First-principles data

| Formula | Case | Method | Remark | Mo 3d5/2 binding energy (referenced to the Fermi level, calibrated to one measured line) [eV] | Molybdenum 3d5/2 core-electron binding energy shift (ΔCEBE) from the same level in the substrate [eV] | Mo 3d5/2 CLS in the initial-state approximation, relative to the substrate peak [eV] | Mo 3d5/2 core-level shift from the substrate line (final-state part only) [eV] |
|---|---|---|---|---|---|---|---|
| bare Mo(110) surface | surface Mo atom (bonded to 10 Mo, and to C of the adsorbate; level with the adsorbate-free surface's top heavy atom; one of 5 alike) beside reacted GaMe3 (split into CH3Ga (on Mo) and 2 × CH3 (on Mo)), surface coverage 0.89 nm⁻² | r²SCAN ΔSCF on r²SCAN+rVV10 geometries | its lab check passed, but had no case like this; other products may be lower | 227.74 | -0.15 | -0.01 | -0.14 |